Simulation summary

zirconium diselenide, nanosheet by DFT-HSE06 → CBM depth below vacuum 4.9 eV
ordered CdS$_{0.5}$Se$_{0.5}$, nanosheet by DFT (LDA) (remark: doubtful) → CBM depth below vacuum 5.0 eV